DFT results

[HSE06 on r2SCAN geometries] amorphous In-Ga-Zn oxide (In:Ga:Zn = 1:4:1), Zn atom (bonded to 5 O; to 4 O without the defect; 2.83 Å from the defect) at interstitial H (charge +1; as a hydroxyl; nearest metals Ga at 2.4 Å, Ga at 2.6 Å, In at 2.6 Å, Zn at 2.8 Å and In at 3.3 Å) (remark: such values missed their lab check; a learned potential made the glass; includes a lasting rearrangement of the glass): quadrupole coupling C_Q of ⁶⁷Zn = -25.7 MHz
[HSE] α-quartz SiO2, Ga_Si–Cu_i complex, in its lowest form at each charge (remark: not checked against measurements): lowest principal value of the elastic dipole (positive if it expands the crystal) (charge 0) = 2.1 eV, middle principal value of the elastic dipole (positive if it expands the crystal) (charge 0) = 3.4 eV, highest principal value of the elastic dipole (positive if it expands the crystal) (charge 0) = 7.1 eV
[GGA-PBEsol] Al3Ti in I4/mmm, randomly placed Cl atoms on Al sites, D022 structure, 6.2 per 100 lattice sites, or 8% of the Al sites: density of states at the Fermi level = 0.44 states/(eV atom)
[r2SCAN on r2SCAN+rVV10 geometries] a free-standing (111) film of 6 cation layers cut from monoclinic (P21/c) HfO2, bare, doped with 2 N for O and 1 O vacancy per 49 Å² cell, dopants in the second cation layer (remark: not checked against measurements; includes a lasting rearrangement of the host; includes a move of the O vacancy to the surface): solution energy (taking up NH3 and giving off H2O) = 2.944 eV per N, change on doping in the vacuum-level step (face near the dopants minus far face) = -0.78 eV